DFT results

According to r2SCAN, triclinic Na2O8S2 in P-1, #2 has a ΔHf of -1.49 eV/atom.
At the DD-r2SCANH with spin-orbit coupling level, CsBrF in I4/mmm shows an offset of the lowest direct gap above the band gap computed with DD-r²SCANH of 0.00 eV.
According to HSE06, orthorhombic BiCaK in Pnma, #62 has a calculated VBM–CBM gap of 1.42 eV.
At the r2SCAN with spin-orbit coupling level, orthorhombic As2GaTl in Pmc21, #26 shows a r²SCAN bandgap Eg with SOC of 0.05 eV and a topological gap Δ_topo at the r2SCAN level of 0.05 eV.
According to r2SCAN, of the electrons alone, at long wavelengths, triclinic CaS16Si4Sr7 in P1, #1 has a n of 2.089 and a birefringence magnitude of 0.009.
According to r2SCAN, orthorhombic O20Sc3Ta3Ti4 in Cmmm, #65 has a V/N of 11.2 A^3/atom.
At the HSE06 level, AlO(OH) in Pmn21 shows a calculated minimum direct band gap of 7.80 eV and a mass per unit volume of 3.55 g/cm³. When AlO(OH) (Pmn21) is measured, the density is 3.533 g/cm³ (δ).
According to r2SCAN, YRuH3 in Cmcm has a logarithmic average phonon frequency ω_log in r2SCAN of 13.8 meV, a λL (clean limit, r2SCAN) of 77 nm, a coherence length ξ of the defect-free superconductor calculated with the r2SCAN functional of 139 nm, a spread of SC gap Δ(k) over the FS, r2SCAN of 207 % and a λ⟨ω²⟩ (r2SCAN) of 1289 meV².
According to PBEsol, orthorhombic AgAs2Pr in Pnma, #62 has a mean linear thermal expansion coefficient at 300 K (full QHA, PBEsol) of 12.9 ×10⁻⁶ K⁻¹, a proportion of the expansion from γ > 0 modes offset by γ < 0 modes at 300 K in PBEsol of 1 % and a mean linear CTE mismatch vs 21 × 10⁻⁶/K at 300 K (PBEsol) of 8.9 ×10⁻⁶ K⁻¹.
According to r2SCAN, scheelite-type KO4Tc in I41/a, #88 has a magnetization M of 0.00 μB/atom.
According to r2SCAN, monoclinic K4O6TiZr in Cm, #8 has a mass per unit volume of 3.21 g/cm³ and a cohesive energy of 5.23 eV/atom.
At the r2SCAN level, orthorhombic Na2O4Te in Cmmm, #65 shows a calculated minimum direct band gap of 2.70 eV.